{"compound": "gallium selenide", "space_group": "P-6m2", "system": "carriers: electrons", "method": "PBEsol, with HSE06's band energies", "best-axis electron mobility from a full-matrix-element calculation [cm²/Vs]": 520, "basal-plane electron mobility [cm²/Vs]": 470, "electron mobility along the c axis of a tetragonal, trigonal or hexagonal crystal [cm²/Vs]": 520, "product of the electron mobility and the 3/2 power of the relative DOS effective mass [cm²/Vs]": 53, "electron momentum scattering time [fs]": 65, "absolute value of the Seebeck coefficient S at n = 10¹⁸ cm⁻³ (n-type, same model) [μV/K]": 270}